Computed values

Calculations on a neutral O vacancy (2-fold site) in Sr3As2O8 (space group R-3m) (52-atom cell) with DFT (PBEsol) yield a calculated largest spacing between adjacent energy levels near the Fermi level of 3.309 eV and a calculated ε(lowest unoccupied) − ε(highest occupied) of 3.309 eV.
With DFT-LDA, we obtain for Cd substituting for Ga in chalcopyrite LiGaTe2 (space group I-42d) (1 in 10) a calculated largest spacing between adjacent energy levels near the Fermi level of 1.567 eV and a calculated ε(lowest unoccupied) − ε(highest occupied) of 0.000 eV. In experiments on undoped LiGaTe2 (chalcopyrite, I-42d), the band gap is 2.31 eV.
With HSE06@PBE, we obtain for HfWO5 (space group No. 26) a calculated largest spacing between adjacent energy levels near the Fermi level of 4.043 eV and a calculated ε(lowest unoccupied) − ε(highest occupied) of 4.043 eV.
With HSE06 hybrid DFT, we obtain for Ta3SbO10 (space group No. 6) a calculated largest spacing between adjacent energy levels near the Fermi level of 3.410 eV and a calculated ε(lowest unoccupied) − ε(highest occupied) of 3.410 eV.